Computed values

Al5PNAsSb2 (Cm, no. 8)
functional: SevenNet-0 (machine-learned potential)
remark: doubtful: the cell and its end members may not have kept one structure
energy of mixing from Al5P2AsSb2 and Al5N2AsSb2 in the Imm2 structure: 32.10 meV/atom